First-principles data

bare Ir(111), band of the symmetric C-H stretch of CH2 bonded to C and Ir (mixed with the antisymmetric C-H stretch of CH3 bonded to C; one mode per cell) at the reacting site before the step Et* + H* → C2H6 (earlier: C2H6 dissociates at a bond to H), 1.0 nm² cell; r2SCAN+rVV10 (remark: not checked against measurements); per-cell infrared absorption intensity for light polarized normal to the surface 3.9 km/mol
three-coordinated Ge defect (2 × Ge, 1 × O neighbors) near the interface of Ge(001) with SiO2, 0.6 Å into the Ge from interface 1, total charge 0, reaction: Ge• + HF → Ge-F + H; r2SCAN (remark: one path at one site in one model; not checked against measurements); total-energy change from separated reactants to separated products 0.96 eV
amorphous oxide of Ga and Zn in the atomic ratio 1:2, O atom (bonded to 1 Ga and 3 Zn; 2.89 Å from the defect) at an O vacancy (charge 0; the missing O was bonded to 1 Ga and 3 Zn; nearest metals Zn at 1.7 Å, Zn at 1.8 Å, Zn at 1.9 Å, Ga at 3.0 Å and Zn at 3.2 Å); r2SCAN (remark: not checked against measurements; a learned potential made the glass; includes a lasting rearrangement of the glass; with the core hole its sign may differ); O 1s binding energy shift in the initial-state approximation, relative to the O mean in the pristine film -0.25 eV; initial-state ΔBE(O 1s) vs. the same atom without the defect -0.25 eV
shorted Zn0.67Mg0.33O thin-film capacitor (wurtzite structure, (0001) orientation) with ZrB2(0001) electrodes terminated by boron, 8 cation planes thick, ordered alloy with zigzag chains of the rarer cation, AlB2-type ZrB2 strained to fit the film, abrupt single-domain model; r2SCAN+rVV10 (remark: not checked against measurements); algebraically smaller principal strain of the electrode made commensurate with the film (compression negative) 2.3 %; maximum principal strain of the electrode matched to the film (tensile positive) 2.3 %
MgO (Fm-3m), Hg on Mg's site, charge +2, spin 1, about Oh symmetry, nucleus: Mg with 6 O at 2.03 to 2.13 Å, 4.29 Å from the atom with the most spin, mean of 6 alike; HSE06 (remark: the isotropic part lacks core polarization); A_iso(²⁵Mg) -0.06 MHz; axial component b of the ²⁵Mg hyperfine tensor (A∥ = A_iso + 2b) -0.27 MHz
bare, unpassivated (001) surface of the monoclinic polymorph of HfO2, surface Hf atom (bonded to 6 O, and to O of the adsorbate; 1.2 Å below the adsorbate-free surface's top heavy atom) beside intact adsorbed CO2, coverage 0.95 per nm²; PBEsol ΔSCF on r2SCAN+rVV10 geometries (remark: its lab check passed, but had no case like this; the surface is metastable, as it has a lower form; less sure for a transition metal in a compound); hafnium 4f7/2 core-electron binding energy shift (ΔCEBE) from the same level in the substrate 0.30 eV
cleavage of CH3 from Si(CH3)2(OC(CH3)(CHC(CH3)(O))) to form Si(CH3)(OC(CH3)(CHC(CH3)(O))) on Cu(111) (reactant and both products adsorbed); harmonic transition-state theory on RPBE//rev-vdW-DF2; log10 of the forward rate constant in s⁻¹ at 200 °C -1.0; log10 of the forward rate constant in s⁻¹ at 300 °C 1.5; log10 of the forward rate constant in s⁻¹ at 400 °C 3.3; log10(k_rev/s⁻¹) at 300 °C, per site at unit coverages 9.5
bixbyite scandium sesquioxide, interstitial Cu (Cu_{i}) diffusion, path: the lowest for long-range travel, charge +2; PBEsol (remark: not checked against measurements); activation energy for migration 0.68 eV
Si–N bond-breaking reaction between H3PO4 and SiF3-N(SiH3)2 (silicon nitride in the cluster approximation) under aqueous conditions, 2 further explicit waters, etchant at 1 mol/L, associative path; ωB97M-V/SMD//B3LYP-D4 (remark: this method missed its lab check); electronic energy of INT3 (adduct) relative to the separated reactants -52.4 kJ/mol; electronic energy of the fourth transition state relative to the separated reactants (Si-O forms) -34.8 kJ/mol; relative electronic energy of intermediate 4 (adduct, separated reactants = 0) -64.5 kJ/mol; electronic energy of TS5 relative to separated reactants, H transfer -64.0 kJ/mol; electronic energy of the fifth intermediate (adduct) relative to the separated reactants -84.6 kJ/mol; electronic energy of the sixth transition state relative to the separated reactants (Si-N breaks and H transfer) -49.3 kJ/mol
InN (0001) surface, 2×2, In adatoms, otherwise adsorbate-free, neutral Si atom on In's site, 1.30 nm² cell; HSE06-D3(BJ)//r2SCAN+rVV10 (remark: r2SCAN+rVV10 missed its lab check; the polar slab has an unscreened field); energy of the substituent replacing an adatom relative to layer 5 (negative if favourable) 2.46 eV; segregation energy E(adatom-bearing top-layer site) − E(atomic layer 5) 0.33 eV; threefold-site surface segregation energy relative to the fifth atomic layer (negative if favorable) 0.55 eV; E_seg (atomic layer 5 → 3, negative if favorable) -0.46 eV
amorphous InGaZnO4 with a low mass density of 5.24 g cm⁻³, O atom (of a hydroxyl; neighbours In at 2.13 Å (which has 5 O), In at 2.19 Å (6 O); H at 0.987 Å; 0.99 Å from the defect) at interstitial H (charge +1; as a hydroxyl; nearest metals In at 2.6 Å, In at 2.6 Å, In at 2.9 Å, Ga at 3.1 Å and In at 3.1 Å); LAK with a full core hole on r2SCAN geometries (remark: such values missed their lab check; a learned potential made the glass); chemical shift of the O K absorption edge onset vs. the same atom with the defect absent 1.84 eV; O K-edge absorption centroid shift relative to the same atom without the defect 0.95 eV
oxidation of SiH3-H at the Si-H bond by aqueous H2O2 in the presence of HF, 3 further explicit waters, etchant at 1 mol/L, its parts already together, one-step oxidation; ωB97M-V/SMD//B3LYP-D4 (remark: this method missed its lab check); electronic part (gas phase) of the Gibbs activation barrier at 25 °C 124.1 kJ/mol; continuum solvation correction ΔΔG_solv to the free-energy barrier at 25 °C -25.6 kJ/mol; ZPE correction to the activation free energy at 25 °C 1.0 kJ/mol; thermal enthalpy term ΔH‡_therm of the Gibbs energy of activation at 25 °C -1.3 kJ/mol; entropic contribution (−TΔS‡) to the Gibbs free energy of activation at 25 °C 41.5 kJ/mol
short-circuited Ru(0001)/Hf0.5Zr0.5O2(111)/Ru(0001) capacitor with a polar Pca2_1 film, 6 cation planes thick, ordered alloy, hcp Ru strained to fit the film, abrupt single-domain model, polarization counted from cubic fluorite, with V in place of all the outermost cations and 1/2 O added for each outermost cation at its top interface; LDA on r2SCAN+rVV10 geometries (remark: not checked against measurements; sensitive to spin; such voltages were far off in lab checks, mostly with the wrong sign); built-in voltage Vbi (top minus bottom electron barrier, D = 0) 0.32 V
CoSi2 (Fm-3m), H trapped at a vacancy of Si, H next to 1 Si and 2 Co; r2SCAN; Bader charge on H -0.42 e; V_Bader(H) 5.2 Å^3
hexafluoroacetylacetone (enol) adsorbed on hydroxylated bixbyite In2O3(111), with 3.4 bridging OH per nm², coverage 0.56 per nm², reacted: split into C5HO2F6 (on In) and H (on O), 1 O-H bond opened; HSE06-D3//r2SCAN+rVV10 (remark: not checked against measurements; other products may be lower); ΔE_ads, reactive, from the gas phase (exothermic < 0) -1.91 eV
amorphous phase of In-Ga-Zn-O with 5:1:3 cation stoichiometry, In atom (bonded to 5 O; 3.91 Å from the defect) at an O vacancy (charge 0; the missing O was bonded to 2 In and 2 Zn; nearest metals Zn at 1.6 Å, Zn at 1.7 Å, In at 2.0 Å, In at 2.3 Å and Ga at 3.3 Å); r2SCAN (remark: such values missed their lab check, which had only other elements; a learned potential made the glass; the structure isn't a minimum in HSE06); indium-115 quadrupolar coupling C_Q 238 MHz; EFG tensor asymmetry 0.59
2H-phase MoS2 (P63/mmc) with 4.17% Zr-for-Mo substitution (dopant concentration 7.7×10²⁰ cm⁻³), bulk layered crystal, periodic array of neutral dopants, at the undoped r2SCAN+rVV10 lattice, no spin-orbit coupling; r2SCAN on r2SCAN+rVV10 geometries (remark: not checked against measurements; its carriers just fill a band of the ordered array, and might be free in a random alloy); E_K − Ec in the undoped host 0.064 eV; change in the K-point conduction valley energy measured from the band edge due to doping 0.027 eV
Mo3Al (Pm-3n), dissolved Ag, rich limits set by the pure elements or spontaneous vacancies, ignoring other compounds; PBEsol on r2SCAN geometries (remark: the same calculation in r2SCAN missed its lab check; this route is in doubt); equilibrium Ea for Mo-vacancy-assisted diffusion from the ground-state site, Mo-rich 6.68 eV; Q (V_Mo mechanism, equilibrium, Al-rich, from the most stable site) 5.37 eV
MgZnSe2 (P-4m2), Ge_{Zn} center, an ordered alloy; DD-RSH-CAM (remark: a charge may not be stable); emission FWHM at 300 K for electron capture in charge state +2 0.47 eV
hydroxyl-covered anatase TiO2(001) with a terminal OH density of 4.7 × 10¹⁴ cm⁻², C atom (bonded to 2 H and 2 C) of intact adsorbed EtCOOH, coverage 0.78 per nm²; r2SCAN+rVV10 (remark: the real surface's full reconstruction is left out); smallest bond length d(C–H) 1.09 Å; max. C-H bond distance 1.10 Å; shortest C–C bond length 1.50 Å; maximum bond distance r_max(C–C) 1.52 Å; height above the topmost non-hydrogen atom of the adsorbate-free surface 2.0 Å
initially adsorbate-free Mo(110) slab with H added at an areal density of 14.3 nm⁻², recoil ejection of H from the surface, kick along the outward normal to the H atom, which has 3 H-Mo bonds to the surface and is outermost, 0.84 nm² cell at 0 K; r2SCAN (remark: this method missed its lab check on differences between elements' cohesive energies); unrelaxed removal energy of neutral H (all atoms fixed) 3.16 eV
borosilicate glass (Si30B8O72 model, Si:B = 15:4), one triplet O2 molecule, at one cell's bottleneck, in a ring of 8 Si, 2 B and 10 O atoms, centred 1.85 Å from the nearest atom of the undisturbed glass, closest contact O to O 2.44 Å; r2SCAN on r2SCAN+rVV10 geometries (remark: not checked against measurements; the glass is a bond-switching model; the search can miss sites where the gas takes an electron or reacts); permeation barrier (highest point on the lowest-barrier path through the glass, relative to the free gas) 1.02 eV; energy barrier for diffusion along the easiest path through the glass (highest point minus lowest-energy site) 1.13 eV
hydroxylated α-Al2O3(0001), with 15.3 bridging OH per nm², C atom (in a molecule with no bond to the surface; bonded to N and 3 C; one of 2 alike) of intact adsorbed SiH2(NHtBu)2, coverage 0.73 per nm²; r2SCAN ΔSCF on r2SCAN+rVV10 geometries (remark: not checked against measurements); core-level C 1s binding-energy shift (relative to C bonded to N and 3 C in gaseous SiH2(NHtBu)2) -0.77 eV; initial-state part of the C 1s shift (relative to C bonded to N and 3 C in gaseous SiH2(NHtBu)2) -0.03 eV; final-state (screening) part of the C 1s shift (relative to C bonded to N and 3 C in gaseous SiH2(NHtBu)2) -0.74 eV
gas-phase formation of GeH3PH2 and H2 from GeH4 and PH3 by protonolysis; ωB97X-D3(BJ); r(Ge–P) for the bond formed in the first product 2.31 Å; Mayer bond order (MBO) of the newly formed Ge–P bond in the first product 1.02; first product's Hirshfeld charge on germanium 0.22 e; length of the hydrogen–hydrogen bond formed in the second reaction product 0.76 Å; Mayer bond index for the second product's new H-H bond 1.00
a free-standing (110) film of 6 cation layers cut from rutile (P42/mnm) TiO2, 2×1 cell, bare, doped with 1 Ge for Ti per 38 Å² cell, dopants in the second cation layer; r2SCAN+rVV10 (remark: not checked against measurements); mean effective coordination number (ECoN) of Ge 5.9; ⟨d_bond⟩ of Ge 1.902 Å; ⟨q_Bader⟩ of Ge 2.56 e; average bond vector change in regions remote from the dopants 0.00 Å
monoclinic ZrO2(-111) hydroxylated to 4.5 bridged OH groups/nm², N atom (in C7H12NZr; bonded to 2 C and Zr, and to Zr of the surface) of the adsorbed product of the step O-Zr(C5H5)(NMe2)2* → O-ZrH(C5H5)(NMe2)* + MeN=CH2 (earlier: ZrCp(NMe2)3 binds at O-H and loses NMe2 as HNMe2), coverage 0.75 per nm²; r2SCAN+rVV10 (remark: the product may have lower forms); interatomic distance between bonded N and C atoms 1.46 Å; interatomic distance between bonded N and Zr atoms 2.21 Å; N–Zr bond length to the surface 2.48 Å; height above the topmost non-hydrogen atom of the adsorbate-free surface 1.0 Å
nitrogen–oxygen-vacancy complex in the vicinity of the Si(001)–Si4O5N2 interface, 0.3 Å into the amorphous Si4O5N2 from interface 1; TASK (remark: one site in one model; one charge is only metastable; the same calculation in HSE06 missed its lab check); +1/0 CTL with respect to the VBM of Si -0.41 eV; 0/-1 CTL with respect to the VBM of Si -0.11 eV
Al8SbAs7 (F-43m), W_{i} center, an ordered alloy, with the pure elements as reservoirs; r2SCAN with HSE06 band edges (remark: a lower state may be missing; not checked against measurements); midgap formation energy 3.97 eV; most stable charge state with the Fermi level at midgap 1 e
Ti-alloyed polar Pca2₁ ZrO2 with Ti on 12.5% of cation sites, clamped to the polar phase's (111) plane at +2% biaxial strain, in its own lowest orientation, one quasi-random Zr28Ti4O64 cell; PBEsol (remark: not checked against measurements; the best-oriented polar phase is strongly distorted); min(apc, bpc, cpc) 5.038 Å; middle pseudocubic lattice parameter 5.069 Å; longest pseudocubic axis 5.316 Å
atomic F on the Ru/Si-terminated CsCl-type RuSi(110) surface, 1.4 F atoms/nm², most stable site; rev-vdW-DF2; z(F) − z(top atoms of clean surface) 2.23 Å; shortest F–Si distance 1.65 Å; Bader charge on F -0.85 e
amorphous In-Zn oxide (In:Zn = 1:2), O atom (bonded to 1 In and 3 Zn; 3.06 Å from the defect) at an O vacancy holding one H (charge -1; as H on metal; the missing O was bonded to 4 Zn; nearest metals Zn at 1.7 Å, Zn at 1.8 Å, Zn at 2.3 Å, Zn at 3.2 Å and Zn at 3.4 Å); r2SCAN (remark: not checked against measurements; a learned potential made the glass; it may ionize in a larger cell; metals trap two of the electrons, and in HSE06 such forms are almost never as stable as charge +1; includes a lasting rearrangement of the glass; without the cell's charged background, about 0.2 eV higher per unit of positive charge; with the core hole its sign may differ); O 1s binding energy shift in the initial-state approximation, relative to the O mean in the pristine film -0.22 eV; initial-state ΔBE(O 1s) vs. the same atom without the defect 0.17 eV
B3-type Al0.75Sc0.25N with cation-site occupancies of 8.33% Ca and 8.33% Ti, stress-free, one quasi-random Al28Sc12Ti4Ca4N48 cell; LDA (remark: not checked against measurements); relative energy with respect to the wurtzite phase 120.6 meV per formula unit